A Co dopant on a Sn site in ordered CdSn0.5Si0.5As2 (I-4, no. 82) was studied in r²SCAN+rVV10 with HSE06 band edges, where its transition level above valence band (+1/0) equals 0.09 eV, its transition level below conduction band (+1/0) equals 0.82 eV, its transition level above valence band (0/-1) equals 0.35 eV, its transition level below conduction band (0/-1) equals 0.56 eV, its transition level above valence band (-1/-2) equals 0.68 eV and its transition level below conduction band (-1/-2) equals 0.23 eV. Within DD-RSH-CAM, a vacancy on the Cl sublattice in CdCON2H4Cl2 (P-1, no. 2) (2i site at (0.29, 0.5, 0.68)) is found to have a transition level above valence band (+1/-1) of 4.70 eV and a transition level below conduction band (+1/-1) of 2.66 eV. Within HSE06, an Yb dopant on a Na site in monoclinic NaSbS2 (C2/c, no. 15) is found to have a transition level above valence band (+2/+1) of 0.48 eV and a transition level below conduction band (+2/+1) of 1.09 eV. A Mn dopant on an Y site in SrY2O4 (Cmcm, no. 63) was studied in r²SCAN with HSE06 band edges (remark: further charges may be stable), where its transition level above valence band (0/-1) equals 2.97 eV and its transition level below conduction band (0/-1) equals 1.73 eV. H in an interstitial position in SrAs2O6 (P-31m, no. 162) was studied in HSE06, where its transition level above valence band (+1/-1) equals 4.66 eV and its transition level below conduction band (+1/-1) equals 0.94 eV. Within r²SCAN with HSE06 band edges, a Li dopant on a Cd site in Na3Cd2AsO6 (C2/m, no. 12) (remark: further charges may be stable) is found to have a transition level above valence band (0/-1) of 1.15 eV and a transition level below conduction band (0/-1) of 1.82 eV. The H–Mg complex (H_i–Mg_Hf) in baddeleyite-type HfO2 was studied in HSE06, where its transition level above valence band (-1/-3) equals 4.72 eV and its transition level below conduction band (-1/-3) equals 0.97 eV. Within HSE06, the Li–N complex (Li_i–N_O) in monoclinic Ga2O3 is found to have a transition level above valence band (+2/+1) of 1.41 eV, a transition level below conduction band (+2/+1) of 2.78 eV, a transition level above valence band (+1/0) of 1.94 eV and a transition level below conduction band (+1/0) of 2.25 eV. A vacancy on the Sr sublattice in SrMgGe (Pnma, no. 62) was studied in r²SCAN with HSE06 band edges, where its transition level above valence band (0/-1) equals 0.01 eV, its transition level below conduction band (0/-1) equals 0.38 eV, its transition level above valence band (-1/-2) equals 0.03 eV and its transition level below conduction band (-1/-2) equals 0.36 eV. Within HSE06, a vacancy on the In sublattice in AgInP2Se6 (P-31c, no. 163) is found to have a transition level above valence band (0/-1) of 0.46 eV, a transition level below conduction band (0/-1) of 0.99 eV, a transition level above valence band (-1/-2) of 0.85 eV, a transition level below conduction band (-1/-2) of 0.59 eV, a transition level above valence band (-2/-3) of 1.30 eV and a transition level below conduction band (-2/-3) of 0.15 eV. Within HSE06, interstitial H in SnGeS3 (P21/c) is found to have a transition level above valence band (+1/-1) of 1.24 eV and a transition level below conduction band (+1/-1) of 0.93 eV. A Co dopant on a Pd site in BaPdS2 (Cmcm, no. 63) was studied in r²SCAN+rVV10 with HSE06 band edges (remark: further charges may be stable), where its transition level above valence band (+1/0) equals 0.62 eV and its transition level below conduction band (+1/0) equals 0.58 eV.